Calculated properties

TiPt6Cu3 (P21/m)
functional: DFT (r2SCAN)
N(E_F) including spin-orbit coupling: 0.55 per eV per atom
cohesion energy calculated with SO coupling: 5.15 eV per atom

tetragonal SrCr2PaO8 (I-4m2)
functional: r2SCAN+U
total m_s (with SOC): 1.00 μB per formula unit

Li3Sc3USe8 (R-3m)
functional: DFT (r2SCAN)
effective mass of holes in the a–b plane: 0.61 m_0

tetragonal YbRu4B4 (I4_1/acd)
functional: DFT (r2SCAN)
magnitude of e²qQ/h at the B site: 0.425 MHz
highest NQR transition frequency for B: 0.236 MHz

monoclinic HgIn2Te2 (P2_1/m)
functional: r2SCAN+rVV10
ε_2^inter(3 eV): 14
ε_2^inter(5 eV): 6.6

tetragonal ordered BaZn2Sn0.5Si1.5 (P4mm)
functional: DFT (r2SCAN)
volume: 22 Å^3/atom

orthorhombic La2Rh3Si5 (Ibam)
functional: DFT (r2SCAN)
mean net atomic charge of La from Bader analysis: 1.53 e
mean net atomic charge of Rh from Bader analysis: -1.11 e
mean net atomic charge of Si from Bader analysis: 0.05 e

monoclinic ordered Mg0.5Zn0.5Ni2O4 (C2/m)
functional: r2SCAN+U
E_f: -1.4 eV per atom